Simulation summary

crystal; space group; case; theory; remark; surface energy [J/m²]
tetragonal PtS(101) surface; -; 12.1 Å thick; WC; doubtful: it includes the strain energy of another functional's geometry; 0.90
ordered Ta0.5Nb0.5Te4(100) surface; P422, no. 89; 13.0 Å thick; DFT (PBE); doubtful: it includes the strain energy of another functional's geometry; 0.04
Li-Cd compound LiCd; Fd-3m, no. 227; (110) surface, 9.2 Å thick; PBE+D3(BJ); doubtful: it includes the strain energy of another functional's geometry; 1.08
NiAs-type PtSb(11-20) surface; -; 8.5 Å thick; DFT (PBE); -; 0.62
anatase HfO2(001) surface; I41/amd, no. 141; 10.6 Å thick; r2SCAN meta-GGA; doubtful: it includes the strain energy of another functional's geometry; 1.50
Co-Pd compound CoPd; R-3m, no. 166; (11-20) surface, 5.4 Å thick; DFT (PBE); -; 1.66
rocksalt ZnO(001) surface; -; 6.4 Å thick; PBE+D3(BJ); -; 0.98
Co-Al compound CoAl5; P2/m, no. 10; (001) surface, 6.5 Å thick; r2SCAN meta-GGA; doubtful: it includes the strain energy of another functional's geometry; 1.05
Sc2S2Se(100) surface; I-4m2, no. 119; 7.5 Å thick; PET-OMat-S (machine-learned potential); -; 0.37
GePbCSn(11-20) surface; P3m1, no. 156; 6.1 Å thick; DFT (PBEsol); -; 0.06
Ti-Ag compound TiAg; P4/nmm, no. 129; (110) surface, 8.0 Å thick; SevenNet-l3i5 (machine-learned potential); -; 1.17
NiSi2 (nickel silicide); P-3m1, no. 164; (0001) surface, 15.9 Å thick; DFT (PBE); doubtful: it includes the strain energy of another functional's geometry; 1.41
ordered Ta0.5Nb0.5C(110) surface; P4/mmm, no. 123; 4.5 Å thick; r²SCAN+D3(BJ); -; 2.17
Ni-Cu-Al compound NiCuAl; Imm2, no. 44; (110) surface, 10.5 Å thick; DFT (PBE); -; 1.36
ordered Hf0.5Ti0.5S2(010) surface; Pc, no. 7; 18.6 Å thick; r2SCAN meta-GGA; -; 0.91
orthorhombic NiSi(001) surface; Pnma, no. 62; 5.6 Å thick; DFT (PBE); -; 1.79